First-principles data

| Formula | System | measured | Functional | Theoretical band gap [eV] |
|---|---|---|---|---|
| (110) chalcopyrite silver thiogallate surface | slab thickness = 5.9 Å | bulk AgGaS2 (chalcopyrite, I-42d): band gap = 2.64 eV (298 K, direct) | HSE06@PBE | 2.69 |